According to PET-OMAD-S (machine-learned potential), LuLiS2 (I4_1/amd) has a formation energy per atom of -1.7 eV per atom.
At the LDA level, MnNi2 (I41/amd) (remark: doubtful: it includes the strain energy of another functional's geometry) shows a formation energy per atom of 0.0 eV per atom.
According to MACE-MPA-0 (machine-learned potential), Ni5Pd3B4 (Cm) has a formation energy per atom of -0.2 eV per atom.
According to PBEsol, AgNa3Fr4S4 (C2/m) has a formation energy per atom of -0.8 eV per atom.
According to revTPSS, BiYAl2O6 (Cm) (remark: doubtful: it includes the strain energy of another functional's geometry) has a formation energy per atom of -2.7 eV per atom.
According to LDA, AlAu2Ag4Cu2 (Cm) (remark: doubtful: it includes the strain energy of another functional's geometry) has a formation energy per atom of 0.0 eV per atom.
According to r²SCAN, W2TaHf5C8 (P2/m) has a formation energy per atom of -0.8 eV per atom.
According to optB88-vdW, Al3CuNb2 (P6_3/mmc) has a formation energy per atom of -0.4 eV per atom.
At the LDA level, K4NaLiP2 (C2/m) (remark: doubtful: it includes the strain energy of another functional's geometry) shows a formation energy per atom of -0.4 eV per atom.
According to PBEsol, Ca2TiPb3O10 (P-1) has a formation energy per atom of -1.9 eV per atom.
At the r2SCAN+D3(BJ) level, a two-dimensional structure of 1T-titanium(IV) telluride (number of layers: 1) shows a formation energy per atom of -0.7 eV per atom.
At the MACE-MPA-0 (machine-learned potential) level, MgHfZr3N5 (Cm) shows a formation energy per atom of -1.6 eV per atom.
At the r²SCAN level, CuPdIrTi (F-43m) shows a formation energy per atom of -0.5 eV per atom.
According to HSE06, Ag4Ti (I4/m) (remark: doubtful: it includes the strain energy of another functional's geometry) has a formation energy per atom of 0.1 eV per atom.
At the SevenNet-0 (machine-learned potential) level, InNiCoSb (Pmma) shows a formation energy per atom of -0.1 eV per atom.
According to r²SCAN, In5Al3Pt6Si (R3) has a formation energy per atom of -0.7 eV per atom.